{"formula": "ZrTiZnGa", "sg": "I-4m2", "xc": "DFT (r2SCAN)", "a [Å]": 4.180, "lattice parameter c [Å]": 7.741}
{"formula": "AlGa₆AsSb₆", "sg": "R3m", "xc": "DFT (r2SCAN)", "a [Å]": 4.299, "lattice parameter c [Å]": 73.66}
{"formula": "Zn₃Ca₅", "sg": "Fmmm", "case": "substitutional Ag on the Zn site (AgZn) (site 2 of 3), on 1 of 12 sublattice sites", "xc": "DFT (r2SCAN)", "a [Å]": 11.05, "unit-cell edge length b [Å]": 11.05, "lattice parameter c [Å]": 15.44, "mean shortest interatomic distance from the doping site [Å]": 2.626, "relative variation of the volume per atom [%]": 0.038}
{"formula": "hexagonal Gd₂O₃", "sg": "P-3m1", "case": "substitutional Ti on the Gd site (TiGd), on 1 of 12 sublattice sites", "xc": "DFT-PBEsol", "a [Å]": 3.685, "lattice parameter c [Å]": 5.876, "average distance from the dopant site to its 7 nearest neighbors [Å]": 2.417, "relative variation of the volume per atom [%]": -0.241}
{"formula": "tetragonal VLaO₄", "case": "substitutional Li on the vanadium site (Li(V)), on 1 of 6 sublattice sites", "xc": "DFT-PBEsol", "a [Å]": 7.433, "lattice parameter c [Å]": 6.516, "average distance from the dopant site to its 4 nearest neighbors [Å]": 1.870, "relative variation of the volume per atom [%]": 0.479}
{"formula": "MgO", "sg": "Fm-3m", "case": "V substituting for Mg, 1 in 27", "xc": "hybrid DFT (HSE06)", "a [Å]": 4.206, "average distance from the dopant site to its 6 nearest neighbors [Å]": 2.137, "relative variation of the volume per atom [%]": 0.355}
{"formula": "BaCa3Pd8", "sg": "P3m1", "xc": "DFT (r2SCAN)", "a [Å]": 5.480, "lattice parameter c [Å]": 9.030}
{"formula": "Al₂In₅Sb₇", "sg": "Cm", "case": "substitutional Cd on the In site (CdIn) (site 1 of 5), on 1 of 15 sublattice sites", "xc": "DFT (r2SCAN)", "a [Å]": 7.885, "unit-cell edge length b [Å]": 4.553, "lattice parameter c [Å]": 26.16, "average distance from the dopant site to its 4 nearest neighbors [Å]": 2.787, "relative variation of the volume per atom [%]": -0.209}
{"formula": "Ni₇Ca₃Si₂", "sg": "R-3m", "xc": "DFT (r2SCAN)", "a [Å]": 5.164, "lattice parameter c [Å]": 22.73, "ρ [g/cm3]": 5.573, "average nearest-neighbor distance [Å]": 2.470, "mean Si–neighbor distance (6 nearest neighbors) [Å]": 2.286}
{"formula": "Al₃B₄N₆As", "sg": "R3m", "case": "substitutional Ge on the B site (GeB) (site 1 of 4), with 6.25% germanium", "xc": "DFT (r2SCAN)", "a [Å]": 2.958, "lattice parameter c [Å]": 50.85, "mean shortest interatomic distance from the doping site [Å]": 1.888, "relative variation of the volume per atom [%]": 2.365}
{"formula": "NiBa₃O₄", "sg": "R-3c", "case": "substitutional Ga on the Ni site (GaNi), on 1 of 4 sublattice sites", "xc": "DFT (r2SCAN)", "a [Å]": 7.856, "lattice parameter c [Å]": 16.63, "average distance from the dopant site to its 3 nearest neighbors [Å]": 1.774, "relative variation of the volume per atom [%]": 0.458}
{"formula": "VMo₂WSe₈", "sg": "Pmm2", "xc": "rVV10", "a [Å]": 3.358, "unit-cell edge length b [Å]": 12.98, "lattice parameter c [Å]": 5.828}
{"formula": "Ag₂BeGeS₄", "sg": "I-4", "case": "substitutional Se on the S site (SeS), with 5% selenium", "xc": "hybrid DFT (HSE06)", "a [Å]": 5.688, "lattice parameter c [Å]": 9.906, "average distance from the dopant site to its 4 nearest neighbors [Å]": 2.474, "relative variation of the volume per atom [%]": 0.762}
{"formula": "ZnAg₂I₄", "sg": "Pmn2₁", "xc": "hybrid DFT (HSE06)", "a [Å]": 9.278, "unit-cell edge length b [Å]": 7.747, "lattice parameter c [Å]": 7.404}
{"formula": "SnPd₂Ba₅", "sg": "Fmmm", "xc": "DFT-PBEsol", "a [Å]": 12.06, "unit-cell edge length b [Å]": 12.07, "lattice parameter c [Å]": 15.74}
{"formula": "AgRhMg₄", "sg": "P4/mmm", "case": "substitutional Cu on the Ag site (CuAg), on 1 of 4 sublattice sites", "xc": "DFT (r2SCAN)", "a [Å]": 3.232, "lattice parameter c [Å]": 10.17, "average distance from the dopant site to its 8 nearest neighbors [Å]": 2.759, "relative variation of the volume per atom [%]": -1.151}
{"formula": "ZnCd₃S₂Te₂", "sg": "Pm", "case": "substitutional As on the S site (AsS) (next to 4 Cd), on 1 of 8 sublattice sites", "xc": "DFT (r2SCAN)", "a [Å]": 6.147, "unit-cell edge length b [Å]": 4.312, "lattice parameter c [Å]": 8.605, "average distance from the dopant site to its 4 nearest neighbors [Å]": 2.577, "relative variation of the volume per atom [%]": 0.603}
{"formula": "Cs2Te3", "sg": "Cmc21", "case": "Ba substituting for Cs (8-fold site), 12.5% Ba", "xc": "DFT (r2SCAN)", "a [Å]": 8.879, "unit-cell edge length b [Å]": 11.78, "lattice parameter c [Å]": 8.649, "average distance from the dopant site to its 8 nearest neighbors [Å]": 3.716, "relative variation of the volume per atom [%]": -4.002}
{"formula": "InZn₂PN₄", "sg": "Pmn2₁", "case": "substitutional Fe on the Zn site (FeZn), on 1 of 8 sublattice sites", "xc": "hybrid DFT (HSE06)", "a [Å]": 6.369, "unit-cell edge length b [Å]": 5.552, "lattice parameter c [Å]": 5.228, "average distance from the dopant site to its 4 nearest neighbors [Å]": 2.057, "relative variation of the volume per atom [%]": 0.311}
{"formula": "CuYSTe", "sg": "P2₁/c", "xc": "hybrid DFT (HSE06)", "a [Å]": 6.330, "unit-cell edge length b [Å]": 7.408, "lattice parameter c [Å]": 7.395, "ρ [g/cm3]": 5.989, "average nearest-neighbor distance [Å]": 2.491, "lattice parameter β (conventional cell) [degrees]": 93.43}
{"formula": "GaIn₇Se₄S₄", "sg": "P1", "case": "substitutional Br on the Se site (BrSe) (site 1 of 4), on 1 of 8 sublattice sites", "xc": "r²SCAN+D3(BJ)", "a [Å]": 3.910, "unit-cell edge length b [Å]": 6.797, "lattice parameter c [Å]": 17.10, "average distance from the dopant site to its 3 nearest neighbors [Å]": 2.853, "relative variation of the volume per atom [%]": 0.294}
{"formula": "TcNiBr₆", "sg": "P-31m", "xc": "rev-vdW-DF2", "a [Å]": 6.414, "lattice parameter c [Å]": 5.961}
{"formula": "AlCuSTe", "sg": "Cc", "case": "substitutional Sb on the Te site (SbTe), on 1 of 8 sublattice sites", "xc": "DFT (r2SCAN)", "a [Å]": 8.017, "unit-cell edge length b [Å]": 8.014, "lattice parameter c [Å]": 6.804, "average distance from the dopant site to its 4 nearest neighbors [Å]": 2.585, "relative variation of the volume per atom [%]": 0.169}
{"formula": "Sn₃RuLa", "sg": "I4mm", "case": "substitutional Zn on the Sn site (ZnSn) (6-fold site), on 1 of 15 sublattice sites", "xc": "DFT (r2SCAN)", "a [Å]": 4.732, "lattice parameter c [Å]": 11.11, "average distance from the dopant site to its 2 nearest neighbors [Å]": 2.511, "relative variation of the volume per atom [%]": -1.121}
{"formula": "Al₃Au₄La₂Si", "sg": "P-4m2", "xc": "DFT (r2SCAN)", "a [Å]": 4.436, "lattice parameter c [Å]": 10.40}
{"formula": "InAu₃Sc₄", "sg": "C2/m", "xc": "DFT (r2SCAN)", "a [Å]": 8.391, "unit-cell edge length b [Å]": 4.846, "lattice parameter c [Å]": 8.406, "ρ [g/cm3]": 9.125, "average nearest-neighbor distance [Å]": 2.888, "mean In–neighbor distance (14 nearest neighbors) [Å]": 3.150}
{"formula": "Fe2NiGa", "sg": "P4/mmm", "case": "Pt substituting for Ni, 25% Pt", "xc": "DFT-PBEsol", "a [Å]": 3.525, "lattice parameter c [Å]": 3.814, "average distance from the dopant site to its 12 nearest neighbors [Å]": 2.606, "relative variation of the volume per atom [%]": 3.500}
{"formula": "MnS₂", "sg": "P-3m1", "xc": "rVV10", "a [Å]": 3.384, "lattice parameter c [Å]": 5.457, "ρ [g/cm3]": 3.654, "average nearest-neighbor distance [Å]": 2.355, "average interlayer spacing [Å]": 5.457, "experiment": "MnS2 (cubic, Pa-3): density = 3.463 g/cm³"}
{"formula": "stannite SnHgCu₂Se₄", "case": "substitutional Pd on the Cu site (PdCu), on 1 of 8 sublattice sites", "xc": "DFT (r2SCAN)", "a [Å]": 5.856, "lattice parameter c [Å]": 11.61, "average distance from the dopant site to its 4 nearest neighbors [Å]": 2.493, "relative variation of the volume per atom [%]": 0.764}
{"formula": "merenskyite (PdTe₂)", "case": "substitutional Ge on the Pd site (GePd), on 1 of 9 sublattice sites", "xc": "DFT (r2SCAN)", "a [Å]": 4.071, "lattice parameter c [Å]": 5.275, "average distance from the dopant site to its 6 nearest neighbors [Å]": 2.823, "relative variation of the volume per atom [%]": 1.084}
{"formula": "CdTlAsBr₆", "sg": "P312", "xc": "DFT (r2SCAN)", "a [Å]": 7.021, "lattice parameter c [Å]": 7.267, "ρ [g/cm3]": 4.663, "average nearest-neighbor distance [Å]": 2.754, "shortest interatomic distance d_min [Å]": 2.671}
{"formula": "γ-Y₂Si₂O₇", "sg": "P2₁/c", "case": "substitutional Sb on the Si site (SbSi), on 1 of 8 sublattice sites", "xc": "hybrid DFT (HSE06)", "a [Å]": 4.758, "unit-cell edge length b [Å]": 10.80, "lattice parameter c [Å]": 5.671, "average distance from the dopant site to its 4 nearest neighbors [Å]": 1.934, "relative variation of the volume per atom [%]": 1.988}